Within SevenNet-l3i5+D3(BJ) (machine-learned potential), Si2GeO6 (C222) (remark: doubtful: the cell and its end members may not have kept one structure) is found to have a mixing energy relative to SiO2 and GeO2 in the P6422 structure of 4.492 meV/atom.